Calculated properties

According to PBE, GaInNAs (P3m1) (remark: without LO-TO splitting) has a highest phonon wavenumber at q = 0 (without LO–TO splitting) of 514 cm-1.
At the PET-OMat-S (machine-learned potential) level, SiTiN (Pmn2_1) (remark: without LO-TO splitting) shows a highest phonon wavenumber at q = 0 (without LO–TO splitting) of 551 cm-1.
At the PET-MAD-S 1.6 (machine-learned potential) level, Ta4Ge3C (P-43m) (remark: without LO-TO splitting) shows a highest phonon wavenumber at q = 0 (without LO–TO splitting) of 552 cm-1.
At the PET-OMat-S (machine-learned potential) level, TiCo (Pm-3m) (with the lattice vectors of CoFe) (remark: without LO-TO splitting) shows a highest phonon wavenumber at q = 0 (without LO–TO splitting) of 291 cm-1.